DFT results

## Eu₂CdAs₂ (001) surface [Cmc2₁, No. 36], outermost layer a half-occupied layer of Eu, subsurface Eu and As and, on the other side, outermost layer a half-occupied layer of Eu, subsurface Cd
r2SCAN+rVV10 results
mean surface energy: 0.88 J/m²
mean tensile surface stress averaged over directions: 0.2 N/m

## Zr5NbC5 [C2/m], (20-1) surface, ending in Zr over NbC3 and, on the other side, ending in Zr3C2 over Zr
r²SCAN results
mean surface energy: 1.81 J/m²
mean tensile surface stress averaged over directions: 3.3 N/m